Calculated properties

compound & space group & case & method & V/N [Å3/atom] \\
\hline
ordered Cd₀.₅Zn₀.₅S & #115 & at 0.5 gigapascals & PET-MAD-S 1.6+D3(BJ) (machine-learned potential) & 22 \\